Simulation summary

Calculations on Pb4CdSeTe4 (space group I4/mmm) with SCAN yield a mean electron effective mass of 0.21 electron masses. With r²SCAN+D3(BJ)-ATM+SOC, we obtain for YPd4Cu2Si (space group R-3m, rhombohedral) (-1.5% biaxial strain parallel to (0001)) a volume of 14.9 Å³ per atom.